Simulation summary

Crystal & Space group & Functional & Real part of the dielectric constant at a wavelength of 633 nm & Imaginary part of the dielectric function at 633 nm \\
\hline
rhombohedral Hf$_2$AgZn$_{16}$ & R3m & r2SCAN & 5.6 & 27 \\